Simulation summary

| crystal | system | method | remark | highest harmonic wavenumber of H [cm-1] | q$_{Bader}$(H) [e] |
|---|---|---|---|---|---|
| substitutional H on an O site (H_O) in amorphous InGaZnO$_{4}$ quenched at 270 K/ps | charge +1, with H bonded to In at 1.92 Å, In at 2.06 Å, and 2.62 Å from the nearest O | DFT-r2SCAN | a learned potential made the glass; this method's wavenumbers just missed their lab check | 1214 | -0.46 |